An oxygen-site vacancy in orthorhombic strontium zincate (Pnma, no. 62) (multiplicity 4, Wyckoff letter c, fractional position 0.05, 0.25, 0.74) was studied in DD-RSH-CAM (remark: further charges may be stable), where its zero-phonon line for hole capture in charge state +1 equals 3.29 eV, its E_rel (h⁺ capture at q = +1) equals 1.20 eV, its mean phonon energy ħω for hole capture at q = +1 equals 44 meV, its lower-bound estimate of the Huang–Rhys parameter S for hole trapping in charge state +1 equals 27.0, its classical NMP hole-capture barrier (initial charge state +1) equals 0.90 eV and its emission peak energy for radiative hole capture in charge state +1 equals 2.08 eV.
Within r2SCAN with HSE06 band edges, an oxygen-site vacancy in double perovskite ScBa2SbO6 (remark: further charges may be stable) is found to have a ZPL energy for electron capture by the +1 charge state of 2.90 eV, a relaxation energy for electron capture in charge state +1 of 1.15 eV, an average vibrational quantum for electron capture by a centre of charge +1 of 61 meV, a Huang–Rhys factor (lower bound) for electron capture in the +1 charge state of 18.8, a classical electron capture barrier ΔE_b (initial charge +1) of 0.66 eV and an emission peak energy for radiative electron capture in charge state +1 of 1.75 eV.